First-principles data

*CH3N(CH3)CH(O)CHN(CH3)CH3 → *CH3N(CH2)CHCH(O)N(CH3)CH3 + *H over Co(0001) by r2SCAN+rVV10//rev-vdW-DF2 (remark: not checked against measurements) → surface reaction energy ΔE, each adsorbate in its own cell -0.08 eV
H-terminated Si(100)-(2×1) (one H per dimer atom), C atom (in C5H13AlO; bonded to 3 H and Al; one of 2 alike) of reacted AlMe2(OiPr) (inserted into a surface Si-Si bond), coverage 0.85 per nm² by r2SCAN ΔSCF on r2SCAN+rVV10 geometries (remark: not checked against measurements; other products may be lower) → initial-state part of the C 1s shift (relative to C bonded to 3 H and Al in gaseous AlMe2(OiPr)) -0.10 eV
an O vacancy with added 2 H near the interface of amorphous Al2O3 on amorphous SiO2, 1.7 Å into the amorphous SiO2 from interface 1 by DFT (r2SCAN) (remark: one site in one model; not checked against measurements) → binding energy (positive if bound) relative to 2 separate atoms of interstitial H 4.3 Å into the amorphous SiO2, Fermi level at mid-gap of amorphous Al2O3 1.48 eV, binding energy relative to 2 separated H interstitials 4.3 Å deep in amorphous SiO2 (positive for binding), with the Fermi level at the a-Al2O3 CBM -0.17 eV
V_O near the interface of m-ZrO2 (001) over amorphous SiO2, 0.8 Å into the monoclinic ZrO2 from interface 2, at a site bonded to 2 Zr by hybrid DFT (HSE06) (remark: one site in one model; one charge is only metastable; a lower electronic state wasn't relaxed; this method missed its lab check) → VBM-referenced vertical level of monoclinic ZrO2, charge -2 to -1 4.85 eV, Franck-Condon relaxation energy in charge state -1 after the vertical transition from -2 0.73 eV, ΔQ (-1/-2) 2.5 amu^½ Å
a-GaZnO (Ga:Zn = 5:1), O atom (bonded to 3 Ga; 3.06 Å from the defect) at an O vacancy (charge +2; the missing O was bonded to 2 Ga and 1 Zn; nearest metals Zn at 2.1 Å, Ga at 2.4 Å, Ga at 2.6 Å, Ga at 2.9 Å and Ga at 3.2 Å) by DFT (r2SCAN) (remark: such values missed their lab check; a learned potential made the glass) → ¹⁷O quadrupole coupling C_Q (eQV_zz/h) 5.17 MHz, EFG tensor asymmetry 0.22
a 2-atom Sn cluster on TiN(111), with a full layer of F in the places of the next N, lowest form found, unreacted with the surface by DFT-PBEsol (remark: the same calculation in r2SCAN+rVV10 missed its lab check; the program warned about an electronic state; an idealized termination) → average binding energy per atom of the supported cluster, free-atom reference (positive = bound) 1.46 eV
amorphous Ni50Ta50 with one Ni atom replaced by K, mean over sites by PBEsol on r2SCAN geometries (remark: not checked against measurements; a learned potential made the glass; some hops differ from the host atom's; only 1 site gave a value; sites were chosen for an easy hop of the host's atom) → solute–vacancy binding energy for an adjacent Ni vacancy (positive = attraction) 0.12 eV
SiHCl3(ads) → SiHCl2(ads) + Cl(ads) on TaSi2(10-12) (Si termination, Ta precoverage 17.7 nm⁻²), 1.53 nm² cell by harmonic transition-state theory on optB88-vdW//rev-vdW-DF2 (remark: the same calculation in rev-vdW-DF2 missed its lab check on clean surfaces' barriers; the layer has a lower arrangement that the search missed; the saddle is mainly another motion than the bond's breaking; further bonds break past the saddle) → log10 of the reaction probability per gas-surface collision at 300 °C 0.0
*CH3N → *CH3 + *N over Pt(111) by rev-vdW-DF2 (remark: this method missed its lab check) → Ea from the adsorbed reactant 1.77 eV
amorphous In-Ga-Zn-O (In:Ga:Zn = 3:1:1), O atom (bonded to 4 In; 3.83 Å from the defect) at an O vacancy holding one H (charge +1; as H on metal; the missing O was bonded to 3 In and 1 Zn; nearest metals In at 2.1 Å, In at 2.2 Å, Zn at 2.2 Å, In at 2.4 Å and Ga at 2.9 Å) by LAK on r2SCAN geometries (remark: such values missed their lab check; a learned potential made the glass) → ¹⁷O quadrupole coupling C_Q (eQV_zz/h) 1.20 MHz
gas-phase reaction SiH(CH3)2(OCH3) + CH3OH → SiH(CH3)(OCH3)2 + CH4 by transition-state theory with Eckart tunneling on CCSD(T)//ωB97X-D3(BJ) (remark: the same calculation in ωB97M-V missed its lab check on rates) → log₁₀[k∞(100 °C)/(cm³ molec⁻¹ s⁻¹)] -37.3, log₁₀[k∞(200 °C)/(cm³ molec⁻¹ s⁻¹)] -32.6, log₁₀[k∞(300 °C)/(cm³ molec⁻¹ s⁻¹)] -29.5, log₁₀[k∞(400 °C)/(cm³ molec⁻¹ s⁻¹)] -27.3
hydroxyl-covered monoclinic ZrO2(-111) with a bridging OH density of 4.5 × 10¹⁴ cm⁻², surface Zr atom (bonded to 6 O; 1.8 Å below the adsorbate-free surface's top heavy atom) beside reacted Hf(NEt2)4 (turned into C16H41HfN4 (with H from the slab, on O)), coverage 0.56 per nm² by PBEsol ΔSCF on r2SCAN+rVV10 geometries (remark: its lab check passed, but had no case like this; its calibration, in a metal, may not carry over; other products may be lower; less sure for a transition metal in a compound) → Zr 3d5/2 binding energy (referenced to the vacuum level of the adsorbate-free surface, calibrated to one measured line) 185.85 eV
orthorhombic SrBi2Ta2O9 (Cmc2_1), gold interstitial by r2SCAN with HSE06 band edges (remark: a lower state may be missing) → ZPL for capture of a valence-band hole (initial charge state +2) 2.09 eV, relaxation energy E_rel (hole capture, initial charge +2) 1.30 eV, free-to-bound emission linewidth at 300 K (hole capture in charge state +2) 0.67 eV
amorphous In-Ga-Zn oxide (In:Ga:Zn = 3:2:1), In atom (bonded to 6 O; 2.60 Å from the defect) at interstitial H (charge -1; as a hydroxyl; nearest metals In at 2.6 Å, In at 2.6 Å, Ga at 2.7 Å, In at 2.7 Å and Ga at 3.0 Å) by DFT (r2SCAN) (remark: such values missed their lab check, which had only other elements; a learned potential made the glass; it may ionize in a larger cell; metals trap two of the electrons, and in HSE06 such forms are almost never as stable as charge +1) → C_Q(¹¹⁵In) 198 MHz, EFG tensor asymmetry 0.67
wurtzite AlN (P63mc), Au on Al's site, charge -1, spin 1/2, about C3v symmetry, nucleus: Al with 4 N at 1.89 to 1.91 Å, 4.96 Å from the atom with the most spin by hybrid DFT (HSE06) → aluminum-27 nuclear quadrupole coupling eQV_zz/h 1.56 MHz, asymmetry parameter of the electric-field-gradient (EFG) tensor 0.00, integrated spin magnetization in the atom's Voronoi volume 0.006 electrons, PAW-sphere s spin population of the atom 0.001 electrons, l = 1 component of the spin population in the atom's PAW sphere 0.003 electrons, integrated d spin density inside the atomic PAW sphere 0.001 electrons
intermediate in the aqueous cleavage of the Si-O bond of Si(CH2Cl)(CH3)2-OSiH3 (a cluster model of a silylated oxide or low-k film) by HF, 3 further explicit waters, etchant at 1 mol/L, associative path; at this point: adduct by B3LYP-D4/C-PCM → internuclear distance of the scissile Si–O bond to the leaving group 1.795 angstrom, new-bond length d(Si–F) 1.966 angstrom, angle between the newly formed bond and the leaving-group bond 169 °